{"formula": "NaScO2", "sg": "No. 166", "xc": "GW (G₀W₀@PBE)", "computed Eg (direct) [eV]": 3.284}
{"formula": "delafossite AgScO2", "sg": "R-3m", "xc": "HSE06", "computed Eg (direct) [eV]": 4.164}
{"formula": "C14H16N2S6", "sg": "No. 2", "case": "at p = 4 GPa", "xc": "HSE06+D3(BJ)", "computed Eg (direct) [eV]": 1.853}
{"formula": "AgBGeSe4", "sg": "No. 82", "xc": "DD-RSH-CAM", "computed Eg (direct) [eV]": 2.642, "median of the optical transition energies [eV]": 5.742}